Calculated properties

- tetragonal Pd5AuZn4 [P4/mmm, No. 123]: DFT (r2SCAN) calculated band gap with spin-orbit coupling 0.00 eV
- orthorhombic ordered InSn0.5Ge0.5P2 [Fmm2, No. 42]: hybrid DFT (HSE06) calculated band gap with spin-orbit coupling 0.00 eV